First-principles data

Crystal & Symmetry & System & Method & ΔEf [eV atom⁻¹] \\
\hline
HgCd4Se2Te3 & R3m & - & MACE-MPA-0+D3(BJ) (machine-learned potential) & -0.4 \\
Ta3NbMo2 & I4/mmm & I4/mmm order with 56% unlike pairs & PET-OMAD-S (machine-learned potential) & -0.1 \\